An inhibitor layer of (dimethylamino)trimethylsilane (bound by SiMe3(NMe2) → SiC5H14N* + ½ H2) on bare tetragonal W2N(001), of the β-Mo2N type (1.46 nm² cell, 0.7 molecules per nm²) was studied in r2SCAN+rVV10 (remark: the slab has a lower form), where its covered area fraction (van der Waals spheres) equals 0.30, its diameter of the largest opening between the molecules equals 9.5 Å and its average adsorbate height above the surface (to the top atom of each molecule) equals 5.0 Å.
An inhibitor layer of benzenethiol (bound by PhSH → C6H5S* + ½ H2) on clean (0001) surface of ruthenium (1.57 nm² cell, 0.6 molecules per nm²) was studied in r2SCAN+rVV10, where its covered area fraction (van der Waals spheres) equals 0.26, its diameter of the largest opening between the molecules equals 8.1 Å and its average adsorbate height above the surface (to the top atom of each molecule) equals 2.6 Å.
An inhibitor layer of pyridine (bound by pyridine → pyridine*) on model Ru native oxide: disordered RuO2 overlayer on Ru(0001), 3.8 OH per nm² (1.57 nm² cell, 0.6 molecules per nm²) was studied in r2SCAN+rVV10 (remark: one patch of a glass that a learned potential made), where its covered area fraction (van der Waals spheres) equals 0.16, its diameter of the largest opening between the molecules equals 9.9 Å and its average adsorbate height above the surface (to the top atom of each molecule) equals 4.6 Å.